Calculated properties

Q: What does r²SCAN+D3(BJ)-ATM give for Nb₂LiKO₆ [R3, No. 146] (remark: doubtful)?
A: The harmonic mean of the directional hole effective masses is 2.491 m_e.

Task: estimate the DFT-PBEsol result for GaTi₂ [P6₃/mmc, No. 194].
Answer: N(E) within ~0.4 eV of E_F 1.056 states/eV per atom